First-principles data

Compound & Symmetry & System & Functional & Remark & Result \\
\hline
Ca4IrCu & C2/c & (001) surface plane, 5.3 Å thick & r2SCAN & doubtful & density of states within about 0.2 eV of the Fermi energy 0.610 states/eV per atom \\
MnFeGe & Pmmn & (010) surface plane, 7.5 Å thick & PBEsol+SOC & - & WF 4.6 eV \\
Mg8Ag6Sn & - & film, in (10-11) orientation,, thickness: approx. 13 Å, indexing: ordered cell, substitution: Li for outermost Ag & HSE06 & - & theoretical energy gap 0.0 eV \\
CaLaCo4As4 & P4/mmm & - & PBEsol & - & cell volume per atom 16 Å³ per atom \\
ScZrS3 & P-6c2 & - & r2SCAN & - & elastic tensor component C33 168.0 GPa; elastic tensor component C44 46.67 GPa; Voigt-Reuss-Hill Poisson ratio ν_VRH 0.181; longitudinal sound velocity vl (polycrystalline) 5.366 km/s; aggregate shear-wave velocity VS 3.350 km/s; Debye temperature (elastic) 392.5 K \\
Sr2RuCuO6 & I4/m & (100) surface plane, 5.2 Å thick & HSE06 & - & largest local spin magnetic moment μ_spin 0.859 μB \\
YLu2TaO7 & Cmcm & neutral V(Y) defect, supercell size: 44 atoms & r2SCAN & - & average nearest-neighbor outward relaxation at the defect site 0.176 angstrom; largest atomic shift in the host crystal 0.263 angstrom \\
Hf2MnRh & P4/mmm & (110) surface plane, 6.7 Å thick & PBEsol & - & total magnetic moment per atom 0.3 μB per atom \\
Ti3AuC & Pm-3m & neutral V(Ti) defect, relative to the pure elements, supercell of 40 atoms & r2SCAN & doubtful & formation enthalpy 3.7 eV \\
Y3AgIn5 & P31m & - & PBEsol & - & density of states within about 0.4 eV of the Fermi energy 0.448 states/eV per atom \\
CdIn4Sb4S & R3m & (11-20) surface, 6.8 Å film & HSEsol & - & theoretical direct band gap 1.095 eV \\
Ru5GeSi4 & P4/mmm & (110) surface plane, 6.2 Å thick & N12 & - & WF 4.6 eV \\
La2Rh3CuAl4 & P-4m2 & Mn(Rh) defect (4-fold site), 1 out of 12 & HSE06 & - & substitution energy 2.0 eV \\
merenskyite (PdTe2) & - & Co(Pd) defect, 1 out of 9 & MGGAC & - & density of states within about 0.4 eV of the Fermi energy 0.415 states/eV per atom \\
Mo3VSe7Te & P3m1 & - & HSE06+D3(BJ) & - & largest local spin magnetic moment μ_spin 1.377 μB \\
SiTe & R-3m & 2D sheet, 1 monolayer & r2SCAN+rVV10 & - & average nearest-neighbor distance ⟨dNN⟩ 2.669 angstrom; thickness between the outermost atoms 4.475 angstrom; a 3.857 angstrom \\
CaLaRh2 & P4/mmm & - & r2SCAN & - & density of states within about 0.4 eV of the Fermi energy 0.409 states/eV per atom \\
Hf3Cr2N5 & I4/mmm & - & SevenNet-l3i5 (machine-learned potential) & - & incompressibility 251 GPa \\
Sc3Rh2Al & P4/mmm & (110) surface plane, 4.6 Å thick & r2SCAN & - & E_surf 1.5 J m⁻² \\
SnGe2 & I41/amd & (001) surface, 9.0 Å film, hydrogen-capped & r2SCAN+SOC & doubtful: it includes the strain energy of another functional's geometry & surface energy referenced to the bulk and molecular H2 0.496 J m⁻² \\
In3SbTe2 & P-3m1 & (10-10) surface plane, 11.2 Å thick & HSE06 & doubtful: this k-mesh is coarse for a metal & WF 4.4 eV \\
YbNi2Si2 & I4/mmm & (100) surface, 3.9 Å film & HSE06 & doubtful: it includes the strain energy of another functional's geometry & E_surf 1.5 J m⁻² \\
CuO2Br & - & (11-20) film, about 9 Å thick (on the ordered crystal's own axes) & BLYP & - & total magnetic moment per atom 0.0 μB per atom \\
Co2Pt3 & I4/mmm & - & PBEsol & without LO-TO splitting & highest Γ-point phonon frequency 262 cm⁻¹ \\